GGA-PBEsol gives a (010) slab of iron nickel fluoride (FeNiF4) (space group Cmmm) (d_slab = 13.4 Å) a total magnetic moment per atom of 1.00 μB/atom.
GGA-PBE gives substitutional O on the N site (site 1 of 5) in Ga5AlN5P (space group P3m1) (6.67% O substitution) an electronic density of states near the Fermi level (within about 0.4 eV) of 0.101 states/eV per atom.